Q: What does PBEsol give for tetragonal LiBaGaBi2 (#119)?
A: The volume is 29 Å^3/atom.

Task: estimate the LDA result for tetragonal WAl (#129).
Answer: theoretical band gap 0.0 eV

Task: estimate the r2SCAN result for Cd3HgZn2Se6 (P3m1).
Answer: volume 27 Å^3/atom

Task: estimate the MACE-MPA-0 (machine-learned potential) result for cubic Zr6PtAg (#200).
Answer: E_form -0.3 eV atom⁻¹

Task: estimate the BEEF-vdW result for rhombohedral La6BiS12 (#148).
Answer: theoretical band gap 0.0 eV

Q: What does r2SCAN+SOC give for Zr2W3Al (R-3m)?
A: The volume is 18 Å^3/atom.

Task: estimate the r2SCAN result for trigonal In2Al2AsBi3 (#156).
Answer: min. optical phonon freq. at Γ (imag. as negative) 23.45 cm-1, average lattice thermal conductivity at 300 K 5.475 W m-1 K-1, lattice thermal conductivity κ⊥ (normal to c) at 300 K 6.217 W m-1 K-1, c-axis component of the lattice thermal conductivity tensor at 300 K 3.989 W m-1 K-1 and Tr(κL)/3 at 300 K with zero isotopic mass variance 5.476 W m-1 K-1

Task: estimate the r2SCAN result for Ca2Co4B4ON (Cmmm).
Answer: theoretical band gap 0.0 eV